Simulation summary

MoBaSe3 (P63/mmc, hexagonal) (external pressure of 1 GPa) was studied in MS1, where its electronic DOS in a window of about ±0.2 eV centered on the Fermi energy equals 0.390 states/eV per atom, its spin polarisation near the Fermi level equals 65.21 % and its largest single-site spin moment (m_max) equals 1.348 μB.
Ru4RhHf5 (P4/mmm, tetragonal) (+2% isotropic strain within the (001) plane) was studied in HSE (remark: doubtful), where its electronic DOS in a window of about ±0.2 eV centered on the Fermi energy equals 0.203 states/eV per atom.
Within OFR2, Ti4MnMoNi2 (P4/mmm) is found to have an electronic DOS in a window of about ±0.2 eV centered on the Fermi energy of 0.731 states/eV per atom.
Within WC, α-WB (I41/amd) (+3% uniaxial strain along [100]) is found to have an electronic DOS in a window of about ±0.2 eV centered on the Fermi energy of 0.305 states/eV per atom.
Ru2LaSi2 (I4/mmm, tetragonal) was studied in GGA-PBEsol, where its electronic DOS in a window of about ±0.2 eV centered on the Fermi energy equals 0.439 states/eV per atom.
Within GGA-PBEsol, Si5CSn4 (R3m) (at 1.5 GPa) is found to have an electronic DOS in a window of about ±0.2 eV centered on the Fermi energy of 0.104 states/eV per atom.
Within LDA, VTaGe (Imma, orthorhombic) ([100] axis strained uniaxially by -2.4%) is found to have an electronic DOS in a window of about ±0.2 eV centered on the Fermi energy of 0.732 states/eV per atom.
Within vdW-DF3-opt2, GaLiRh4Ge2 (P4/mmm, tetragonal) is found to have an electronic DOS in a window of about ±0.2 eV centered on the Fermi energy of 0.417 states/eV per atom.
Within HISS, Ru5TaSi4 (P4/mmm, tetragonal) is found to have an electronic DOS in a window of about ±0.2 eV centered on the Fermi energy of 0.270 states/eV per atom.
RuMnBr6 (C2/m, monoclinic) was studied in MVS, where its electronic DOS in a window of about ±0.2 eV centered on the Fermi energy equals 0.306 states/eV per atom, its spin polarisation near the Fermi level equals -29.58 % and its largest single-site spin moment (m_max) equals 4.492 μB.
Within HSE, L12 AlPt3 (+0.8% isotropic strain within the (110) plane) is found to have an electronic DOS in a window of about ±0.2 eV centered on the Fermi energy of 0.505 states/eV per atom, a mean Fermi velocity ⟨v_F⟩ of 5.294 10⁵ m/s, a strain energy of 2.161 meV/atom and a mean biaxial stress (tension positive) of 3.345 GPa.
HgAuLa2Si2 (P-6m2, hexagonal) was studied in GGA-PBEsol, where its electronic DOS in a window of about ±0.2 eV centered on the Fermi energy equals 0.802 states/eV per atom.
Al4NiY2Ge2 (I4/mmm, tetragonal) (-3.6% isotropic strain within the (110) plane) was studied in LDA, where its electronic DOS in a window of about ±0.2 eV centered on the Fermi energy equals 0.353 states/eV per atom.
Within HSE, Sc5Ag4Zn (P4/mmm) (-3% uniaxial strain along [110]) is found to have an electronic DOS in a window of about ±0.2 eV centered on the Fermi energy of 0.565 states/eV per atom and a σ (uniaxial, tension positive) of -2.863 GPa.
Pt6Zr2B (Fm-3m, cubic) was studied in LDA, where its electronic DOS in a window of about ±0.2 eV centered on the Fermi energy equals 1.105 states/eV per atom.
Within WC, AgPt6Zr (P4/mmm, tetragonal) (+1.2% isotropic strain within the (001) plane) is found to have an electronic DOS in a window of about ±0.2 eV centered on the Fermi energy of 0.904 states/eV per atom.
Zn4Ag5Ta (P4/mmm, tetragonal) was studied in r2SCAN-L, where its electronic DOS in a window of about ±0.2 eV centered on the Fermi energy equals 0.393 states/eV per atom.
AlNiTi (P63/mmc, hexagonal) (in the unit cell of TiPdAl) was studied in GGA-PBEsol, where its electronic DOS in a window of about ±0.2 eV centered on the Fermi energy equals 0.752 states/eV per atom, its Hill-averaged shear modulus G_H equals 36.39 GPa, its E_Hill equals 96.61 GPa, its single-crystal elastic constant C11 equals 171.5 GPa, its single-crystal elastic constant C12 equals 63.23 GPa and its single-crystal elastic constant C13 equals 55.85 GPa.
Within MS2, Ga7Au2Sc (I4/mmm, tetragonal) is found to have an electronic DOS in a window of about ±0.2 eV centered on the Fermi energy of 0.313 states/eV per atom.
Within r²SCAN, Ag4In3 (I4mm) (remark: doubtful) is found to have an electronic DOS in a window of about ±0.2 eV centered on the Fermi energy of 0.336 states/eV per atom.
AuEu (Cmcm, orthorhombic) was studied in LDA (remark: doubtful: the average over energy may be far from the value at the Fermi level itself, and can even change the other way), where its electronic DOS in a window of about ±0.2 eV centered on the Fermi energy equals 2.013 states/eV per atom.
AgAuPd6 (P4/mmm, tetragonal) was studied in GGA-PBEsol (remark: doubtful), where its electronic DOS in a window of about ±0.2 eV centered on the Fermi energy equals 1.046 states/eV per atom.
MgVN2 (P63/mmc) (on the lattice of MgMoN2) was studied in r2SCAN+SOC, where its electronic DOS in a window of about ±0.2 eV centered on the Fermi energy equals 0.167 states/eV per atom, its largest single-site spin moment (m_max) equals 0.978 μB and its highest atom-resolved orbital moment m_L in absolute value equals 0.006 μB.
Ir7Pt (Fmm2) (+3% uniaxial strain along [001], other dimensions held) was studied in LDA, where its electronic DOS in a window of about ±0.2 eV centered on the Fermi energy equals 1.376 states/eV per atom.